Within r2SCAN on HSE06 geometries, a nearest-neighbor Ti_{Al}–Ca_{Al} pair in w-aluminium nitride (charge -1, spin 1/2, about Cs symmetry, nucleus: N with 2 Al at 1.84 Å, 1 Ti at 1.90 Å and 1 Ca at 2.26 Å, 1.9 Å from the atom with the most spin) (remark: in a test radical the isotropic part was over 25% off the all-electron value) is found to have a ¹⁴N Fermi contact hyperfine constant of -3.75 MHz and a dipolar hyperfine coupling T of ¹⁴N (A∥ = A_iso + 2T) of -0.76 MHz.

Within PBEsol on HSE06 geometries, a N_{B} center in h-boron nitride (space group P63/mmc) (at the measured lattice, charge -1, spin 1/2, about Cs symmetry, nucleus: N with 1 N at 1.42 Å and 2 B at 1.43 to 1.47 Å, 1.42 Å from the atom with the most spin, mean of 2 alike) (remark: a lower, rearranged state exists) is found to have a ¹⁴N Fermi contact hyperfine constant of -4.37 MHz, a dipolar hyperfine coupling T of ¹⁴N (A∥ = A_iso + 2T) of 0.98 MHz, a ¹⁴N quadrupole coupling constant e²qQ/h of 3.45 MHz and a spin density integrated over the atom's Voronoi cell of 0.018 electrons.